Calculated properties

According to r2SCAN meta-GGA, MgGaRhO4 [P4122] (at 600 K) has a percentage ratio of third-order to harmonic forces under classical thermal sampling of 20, a 4ph percentage of the scattering rate of heat-carrying modes of 5 and a percentage of lattice thermal conductivity from wave-like tunnelling of 5.
In the lab, LiCdBO3 (P-1) shows a density of 4.5 g/cm³ (α, triclinic). According to r2SCAN meta-GGA, LiCdBO3 [P-1] has an energy above the convex hull of 0.0 meV per atom, a cohesive energy of the solid of 5.04 eV/atom and a ρ of 4.50 g/cm^3.
According to r2SCAN+SOC, electrons in Na2Zn2Si2O7 [Ama2] has a Seebeck coefficient S at T = 600 K and doping concentration 1e+18 cm⁻³ of -482 uV/K, a Seebeck coefficient S at T = 600 K and doping concentration 1e+19 cm⁻³ of -287 uV/K and a Seebeck coefficient S at T = 600 K and doping concentration 1e+20 cm⁻³ of -118 uV/K.
According to r2SCAN+rVV10 and r2SCAN, stannous oxide [Pca2_1, orthorhombic] (remark: signs depend on the cell's orientation) has an e15 coefficient of -0.05 C/m2, an e24 coefficient of -0.04 C/m2, an e31 coefficient of 0.15 C/m2, an e32 coefficient of -0.15 C/m2 and an e33 coefficient of 0.89 C/m2.
At the r2SCAN meta-GGA level, ZrNi4P2 [P4_2/mnm, tetragonal] shows a closest Ni–P contact distance of 2.24 Å and a closest Zr–P contact distance of 2.73 Å.
At the r2SCAN+U level, orthorhombic YMnO3 [Pnma] (at 600 K) shows a 50% quantile of the κ_L-weighted phonon frequency distribution of 81 1/cm and a 90% quantile of the κ_L-weighted phonon frequency distribution of 411 1/cm.
At the HSE06+SOC level, Cu4SiP8 [I41/a] shows an undoped thermopower S at 900 K with relaxation time inversely proportional to the DOS of -388 uV/K.
At the r2SCAN meta-GGA level, La2AlN3 [C2/c, monoclinic] shows a phonon free energy at 50 K of 60 meV per atom, a phonon free energy at 100 K of 58 meV per atom, a phonon free energy at 200 K of 47 meV per atom, a phonon free energy at 298 K of 28 meV per atom, a phonon free energy at 600 K of -68 meV per atom and a phonon free energy at 1000 K of -252 meV per atom.
At the r2SCAN meta-GGA level, ScNi6P4 [P-6m2, hexagonal] shows an a-axis resistivity at 300 K of 43 uOhm cm and a ρ_c(300 K) of 25 uOhm cm.
At the r2SCAN meta-GGA level, perovskite dysprosium orthogallate (for T = 600 K) shows a wavenumber below which modes carry 50% of the heat in a polycrystal with 100 nm grains of 74 1/cm and a wavenumber below which modes carry 90% of the heat in a polycrystal with 100 nm grains of 342 1/cm.
At the HSE06+SOC level, conduction electrons in C16H6O8Pb2 [C2/m, monoclinic] shows a Seebeck coefficient S at T = 900 K and doping concentration 1e+18 cm⁻³ of -674 uV/K, a Seebeck coefficient S at T = 900 K and doping concentration 1e+19 cm⁻³ of -476 uV/K, a Seebeck coefficient S at T = 900 K and doping concentration 1e+20 cm⁻³ of -280 uV/K and a Seebeck coefficient S at T = 900 K and doping concentration 1e+21 cm⁻³ of -108 uV/K.
At the r2SCAN+rVV10 level, Ag2BeSnSe4 [I-4, tetragonal] (for T = 300 K) shows a κ_ph of 0.70 W/mK, a monoisotopic lattice thermal conductivity of 0.71 W/mK, a lattice thermal conductivity κ_L for 100 nm grains of 0.59 W/mK, a lattice component of thermal diffusivity of 0.44 mm²/s, a heat capacity at constant volume (C_v) of 1.59 MJ/(m³ K) and a heat-capacity-weighted phonon–phonon linewidth in per cent of frequency of 4.6.